Computed values

Q: What does r2SCAN meta-GGA give for Ti₄CrMnAl₂ [P-4m2, #115]?
A: The magnetization M is 0.10 μB/atom.

Q: What does r2SCANh give for CsInSiO4 [C2221]?
A: The calculated energy gap is 4.32 eV.

Task: estimate the r2SCAN+U+rVV10 result for CuNi2O4 [P-1].
Answer: shear modulus G 52 GPa and Young's modulus (Y) 137 GPa

Q: What does r2SCAN meta-GGA give for Zn₃WO₅ [Cmc2₁, #36]?
A: The volume per atom is 11.9 Å³ per atom.

Q: What does r2SCAN+rVV10 give for HfNb₂O₇ [P2₁/c, #14]?
A: The formation energy per atom is -3.19 eV per atom.

Q: What does r2SCAN+U give for LiFeSi2O6 [C2]?
A: The formation energy per atom is -2.64 eV per atom.

Task: estimate the a learned potential, on a structure that the potential relaxed and DFT didn't result for Be₂PI [I-42d, #122].
Answer: volume after relaxation with a machine-learning interatomic potential instead of DFT 19.26 Å³ per atom, MLFF formation energy E_form of the MLFF-optimised structure without DFT re-optimisation -0.398 eV per atom and ΔE_MLIP vs. competing phases (MLIP-relaxed, not DFT-relaxed) 93 meV atom⁻¹

Q: What does r2SCAN+rVV10 give for GdBrCl [R3m, #160]?
A: The volume per atom is 27.8 Å³ per atom.

Q: What does r2SCAN meta-GGA give for TiW₇(201) [P4/mmm, #123]?
A: The surface energy γ is 3.70 J/m^2.

Q: What does r2SCAN+rVV10 give for ZrC2N4 [Pbcn]?
A: The magnetization M is 0.00 μB/atom.

Task: estimate the r2SCAN meta-GGA result for Cr₂Se₃(2-1-11) [P-31c, #163].
Answer: surface energy γ 0.75 J/m^2

Task: estimate the r2SCAN meta-GGA result for Ir₄Ge₃ [Pnma, #62].
Answer: volume per atom 15.0 Å³ per atom